At the PBEsol + Boltzmann transport with a constant mean free path level, Ca₂LiGe₃ in Pnnm (at the r2SCAN equilibrium geometry, lattice constants ordered c < a < b) (remark: not checked against measurements) shows an orbital magnetoresistance with the field perpendicular to the current (three-axis average, field × mean free path = 100 T nm) of 1.1 %, an orbital magnetoresistance with the field perpendicular to the current (three-axis average, field × mean free path = 1000 T nm) of 57 %, a relative resistivity change from orbital motion in a longitudinal magnetic field, averaged over three axes at Bℓ = 100 T nm of 0.54 % and a relative resistivity change from orbital motion in a longitudinal magnetic field, averaged over three axes at Bℓ = 1000 T nm of 18 %.